Computed values

compound	symmetry	case	functional	remark	highest optical phonon frequency at Γ [cm^-1]
BiSbSTe$_2$	R3m, No. 160	-1% biaxial strain in the (0001) plane	PBE+D3(BJ)	without LO-TO splitting	209
ordered GaP$_{0.5}$As$_{0.5}$	P3m1, No. 156	-	DFT (PBE)	without LO-TO splitting	336
AlB2-type VB2	P6/mmm	+0.8% uniaxial strain along [1-100]	PET-OMat-S (machine-learned potential)	without LO-TO splitting	907
BaMgF$_2$Cl$_2$	Cm, No. 8	-	PET-MAD-S 1.6 (machine-learned potential)	without LO-TO splitting	500
ordered Sn$_{0.25}$Ge$_{0.75}$	P-4m2, No. 115	-	GFN1-xTB (tight binding)	without LO-TO splitting	230
FeCo$_4$Ni$_3$	P-4m2, No. 115	-	MEAM (force field)	without LO-TO splitting	306
ordered GaP$_{0.8}$As$_{0.2}$	Imm2, No. 44	-	GFN1-xTB (tight binding)	without LO-TO splitting	338
ordered In$_{0.25}$Ga$_{0.25}$Sc$_{0.5}$N	P3m1, No. 156	-	PET-OMAD-S (machine-learned potential)	without LO-TO splitting	650
InGaPAs	R3m	-	GFN1-xTB (tight binding)	without LO-TO splitting	318
BaSrHfPbO6	Pmm2	-	MACE-MPA-0 (machine-learned potential)	without LO-TO splitting	702
AgFeMn$_2$O$_6$	R3, No. 146	-	SevenNet-l3i5 (machine-learned potential)	without LO-TO splitting	528
TaNbN2	Imm2	-	DFT (PBEsol)	without LO-TO splitting	595
marcasite-type RuSb2	Pnnm	+0.75% biaxial strain in the (100) plane	DFT (PBE)	without LO-TO splitting	230
NaCrSe$_2$	R-3m, No. 166	-	MACE-MPA-0 (machine-learned potential)	without LO-TO splitting	243
ordered Mg$_{0.5}$Cd$_{0.5}$Te$_{0.25}$Se$_{0.75}$	R3m, No. 160	on the lattice of Mg2Zn2TeSe3	PET-OMat-S (machine-learned potential)	without LO-TO splitting	351
Y$_2$ScAlO$_6$	P-6m2, No. 187	-	SevenNet-0 (machine-learned potential)	without LO-TO splitting	815